When gaseous HCS (name: thioformyl radical) is calculated with B2GP-PLYP-D3(BJ)//ωB97X-D3(BJ) (remark: not checked against measurements), the vertical ionization energy is 8.32 eV, the adiabatic electron affinity is 0.76 eV and the anion vertical detachment energy is 1.18 eV.
When gaseous Nb(NtBu)(NEt2) (name: (tert-butylimido)(diethylamido)niobium) is calculated with PBE0-D3(BJ)//ωB97X-D3(BJ) (remark: not checked against measurements; a ground state's spin is unsure), the vertical ionization energy is 6.14 eV, the adiabatic ionization energy (the cation is rearranged) is 5.28 eV, the vertical electron affinity is 0.48 eV, the adiabatic electron affinity is 0.60 eV and the anion vertical detachment energy is 0.71 eV.